Computed values

## α-cristobalite SiO2(101) with 4.9 single silanols per nm², band of the bend of OH bonded to Hf (one mode per cell) at the reacting site before the step O-Hf(C5H5)(NMe2)(OH)* + H2O → O-Hf(C5H5)(OH)2* + HNMe2 (earlier: HfCp(NMe2)3 binds at O-H and loses NMe2 as HNMe2, then H2O replaces the grafted group's NMe2 with OH, releasing HNMe2), 1.6 nm² cell
r2SCAN+rVV10 results
remark: not checked against measurements; less sure, as it couples to atoms that were held
per-cell infrared absorption intensity for light polarized normal to the surface: 9.0 km/mol